DFT results

Q: What does TASK give for P vacancy point defect near the junction of InP(001) and In0.5Ga0.5As lattice-coherent with it in the plane (5.2 Å deep in InP, measured from interface 1, 4-fold coordinated by In) (remark: one site in one model; a metastable level in HSE06; the same calculation in HSE06 missed its lab check)?
A: The E(+1/0) − EV, with EV of In0.5Ga0.5As is 0.54 eV and the E(0/-1) − EV, with EV of In0.5Ga0.5As is 0.36 eV.

Task: estimate the HISS result for V_In defect in the interface region of Al2O3 on In0.5Ga0.5As(110) (In0.5Ga0.5As side of interface 2, 7.0 Å in, lower In0.5Ga0.5As (110) face against Al2O3, 4 As first neighbours) (remark: one site in one model; a metastable level in HSE06; the defect moves or rebonds away from this site; the same calculation in HSE06 missed its lab check).
Answer: E(+3/+2) − EV, with EV of In0.5Ga0.5As 0.48 eV, E(+2/+1) − EV, with EV of In0.5Ga0.5As 0.01 eV and E(+1/0) − EV, with EV of In0.5Ga0.5As 0.66 eV